Computed values

underdense amorphous InGaZnO₄ of density 5.53 g/cm³, O vacancy holding one H (charge 0; as H on metal; the missing O was bonded to 1 In, 1 Ga and 1 Zn; nearest metals Zn at 1.8 Å, In at 2.4 Å, Ga at 2.8 Å, In at 3.2 Å and Zn at 3.4 Å)
functional: HSE06
remark: not checked against measurements; a learned potential made the glass; it may ionize in a larger cell
energy relative to the mean of the two neighbouring charge states (positive if this form is never stable): 0.57 eV

a-In-Ga-O (cation ratio In:Ga = 1:1), O vacancy (charge +1; the missing O was bonded to 1 In and 2 Ga; nearest metals Ga at 1.7 Å, In at 1.9 Å, Ga at 2.6 Å, Ga at 3.3 Å and In at 3.4 Å)
functional: HSE06
remark: not checked against measurements; a learned potential made the glass
energy relative to the mean of the two neighbouring charge states (positive if this form is never stable): 1.68 eV

amorphous Ga-Zn oxide (Ga:Zn = 5:1), O vacancy holding two H (charge +1; as one H on metal and a hydroxyl; the missing O was bonded to 3 Ga; nearest metals Ga at 1.8 Å, Ga at 1.9 Å, Ga at 2.3 Å, Zn at 2.8 Å and Ga at 3.0 Å)
functional: HSE06
remark: not checked against measurements; a learned potential made the glass
energy relative to the mean of the two neighbouring charge states (positive if this form is never stable): 0.66 eV

amorphous In-Ga oxide (In:Ga = 1:2), O vacancy (charge +1; the missing O was bonded to 1 In and 3 Ga; nearest metals Ga at 1.8 Å, Ga at 1.8 Å, Ga at 2.3 Å, In at 2.8 Å and Ga at 3.1 Å)
functional: HSE06
remark: not checked against measurements; a learned potential made the glass
energy relative to the mean of the two neighbouring charge states (positive if this form is never stable): 1.08 eV

a-InGaZnO (In:Ga:Zn = 1:3:6), O vacancy holding one H (charge 0; as H on metal; the missing O was bonded to 1 Ga and 3 Zn; nearest metals Ga at 1.8 Å, Zn at 2.0 Å, Zn at 2.0 Å, Zn at 2.6 Å and In at 3.3 Å)
functional: HSE06
remark: not checked against measurements; a learned potential made the glass
energy relative to the mean of the two neighbouring charge states (positive if this form is never stable): 0.83 eV

glassy Ga₂O₃, O vacancy (charge +1; the missing O was bonded to 3 Ga; nearest metals Ga at 1.8 Å, Ga at 1.9 Å, Ga at 2.6 Å, Ga at 3.1 Å and Ga at 3.5 Å)
functional: HSE06
remark: not checked against measurements; a learned potential made the glass
energy relative to the mean of the two neighbouring charge states (positive if this form is never stable): 1.75 eV

a-In-Zn-O (cation ratio In:Zn = 1:1), O vacancy (charge +1; the missing O was bonded to 1 In and 3 Zn; nearest metals In at 1.8 Å, Zn at 1.9 Å, Zn at 2.2 Å, Zn at 2.6 Å and Zn at 3.3 Å)
functional: HSE06
remark: not checked against measurements; a learned potential made the glass; it may ionize in a larger cell
energy relative to the mean of the two neighbouring charge states (positive if this form is never stable): 0.66 eV

a-InGaZnO (In:Ga:Zn = 2:1:2), O vacancy holding one H (charge 0; as H on metal; the missing O was bonded to 1 In, 1 Ga and 1 Zn; nearest metals Ga at 1.8 Å, Zn at 1.9 Å, In at 2.7 Å, Zn at 3.0 Å and Zn at 3.3 Å)
functional: HSE06
remark: not checked against measurements; a learned potential made the glass; it may ionize in a larger cell
energy relative to the mean of the two neighbouring charge states (positive if this form is never stable): 0.63 eV